amorphous SiO2 with 4.1 OH per 100 Å² of surface, reaction O-H* + Hf(MeCp)2Me2 → O-Hf(MeCp)2Me* + CH4 (Hf(MeCp)2Me2 = dimethylbis(methylcyclopentadienyl)hafnium) at a full inhibitor layer of (dimethylamino)trimethylsilane (bound by SiMe3(NMe2) + H* → SiC3H9* + C2H7N; 2.8 per nm²), 1.45 nm² cell by optB88-vdW//r2SCAN+rVV10 (remark: not checked against measurements; a spectator ligand has slipped on or left its metal; one patch of a glass that a learned potential made; the slab has a lower form) → reaction energy (from the separated reactants to the adsorbed products) 0.62 eV, reaction energy (from the separated reactants to the separated products) 0.25 eV
Ru(0001) with 1 ML of H in fcc hollow sites, reaction MoO2Cl2 → MoOCl2* + O*, 1.01 nm² cell by optB88-vdW//r2SCAN+rVV10 (remark: not checked against measurements) → reaction energy (from the separated reactants to the adsorbed products, with the surface annealed) 0.42 eV
the reaction Ni(CH3N(CH3)CH2C(CH3)O)* → Ni* + CH3N(CH3)CH2C(CH3)O* on Ni(111) by optB88-vdW//rev-vdW-DF2 (remark: this method puts whole depositions too far uphill) → reaction energy (each species adsorbed separately) 0.40 eV
clean molybdenum (110) surface, reaction Ru(tmm)(CO)3 → Ru(tmm)(CO)2* + CO* (Ru(tmm)(CO)3 = tricarbonyl(trimethylenemethane)ruthenium) at a full inhibitor layer of aniline (bound by aniline → C6H6N* + ½ H2; 2.6 per nm²), 1.54 nm² cell by rev-vdW-DF2//r2SCAN+rVV10 (remark: not checked against measurements; the inhibitors move aside, over an unknown barrier) → reaction energy (from the separated reactants to the adsorbed products) 0.04 eV
otherwise H-covered Si(001)-2×1 with unrebonded SB steps, reaction CH3* + H* → CH4(g) (recombinative desorption) at two neighbouring atoms of a step's edge (Si-CH3 and Ge-H), 4.73 nm² cell by RPBE//r2SCAN+rVV10 (remark: not checked against measurements; a state with two lone dangling bonds may have a lower, spin-polarized form; its electronic state is in doubt) → reaction energy (to the separated products) 1.11 eV, reaction energy (to the adsorbed products, before desorption) 1.21 eV, desorption energy of the gaseous product -0.10 eV
bare Cu(111), reaction Hf(NMe2)4 → C8H23HfN4* + H* (by C-H scission; Hf(NMe2)4 = tetrakis(dimethylamido)hafnium) at a full inhibitor layer of iodoethane (bound by EtI → C2H5* + I*; 2.7 per nm²), 1.48 nm² cell by rev-vdW-DF2//r2SCAN+rVV10 (remark: not checked against measurements; a product has no bond to the surface, and might desorb; the inhibitors move aside, over an unknown barrier) → reaction energy (from the separated reactants to the adsorbed products) 0.17 eV
Si(001)-(2×1) with no spectator adsorbates around the reaction site, reaction GeH2C4H9* → GeH2* + H* + CH2C(CH3)2(g) (β-hydride elimination; the group's β H atom goes to a surface Si atom that is three or more bonds from its site) at the two atoms of one dimer (Si-GeH2C4H9 and Si-H), 2.36 nm² cell by rev-vdW-DF2//r2SCAN+rVV10 (remark: not checked against measurements) → reaction energy (to the separated products) 1.88 eV
CH3* → CH2* + H* on Rh(211) by optB88-vdW//rev-vdW-DF2 (remark: not checked against measurements) → reaction energy (each species adsorbed separately) -0.07 eV